Computed values

We ran DFT (r2SCAN) on La2Fe2O3S2 (space group No. 139) (temp. 300 K) and found that its median mean free path (MFP) of heat-conducting phonons is 7.0 nm, its thermal-conductivity-weighted median phonon group velocity is 2.7 km/s and its thermal-conductivity-weighted median phonon lifetime is 3.1 ps.
When Ba2GaSnP (space group P21/m) (at 300 K) is calculated with r2SCAN+rVV10, the median mean free path (MFP) of heat-conducting phonons is 25 nm, the thermal-conductivity-weighted median phonon group velocity is 1.7 km/s and the thermal-conductivity-weighted median phonon lifetime is 15 ps.
When SiS (space group Cmc21) (at 600 K) is calculated with r2SCAN+rVV10, the median mean free path (MFP) of heat-conducting phonons is 9.0 nm, the thermal-conductivity-weighted median phonon group velocity is 3.9 km/s and the thermal-conductivity-weighted median phonon lifetime is 2.2 ps.
We ran r2SCAN+rVV10 on palladium(II) bromide (space group No. 15) (temp. 600 K) and found that its median mean free path (MFP) of heat-conducting phonons is 3.6 nm, its thermal-conductivity-weighted median phonon group velocity is 1.3 km/s and its thermal-conductivity-weighted median phonon lifetime is 2.6 ps.
When CaV2O5 (space group No. 59) (temp. 600 K) is calculated with r2SCAN+U, the median mean free path (MFP) of heat-conducting phonons is 4.7 nm, the thermal-conductivity-weighted median phonon group velocity is 3.1 km/s and the thermal-conductivity-weighted median phonon lifetime is 1.6 ps.
We ran DFT (r2SCAN) on Gd3WO6(BO3) (space group No. 173) (temp. 600 K) and found that its median mean free path (MFP) of heat-conducting phonons is 12 nm, its thermal-conductivity-weighted median phonon group velocity is 2.5 km/s and its thermal-conductivity-weighted median phonon lifetime is 4.0 ps.
We ran DFT (r2SCAN) on V8N (space group P42/mnm) (at 300 K) and found that its median mean free path (MFP) of heat-conducting phonons is 57 nm, its thermal-conductivity-weighted median phonon group velocity is 3.0 km/s and its thermal-conductivity-weighted median phonon lifetime is 22 ps.
We ran DFT (r2SCAN) on Cs2LiVO4 (space group No. 36) (temp. 300 K) and found that its median mean free path (MFP) of heat-conducting phonons is 11 nm, its thermal-conductivity-weighted median phonon group velocity is 1.7 km/s and its thermal-conductivity-weighted median phonon lifetime is 5.6 ps.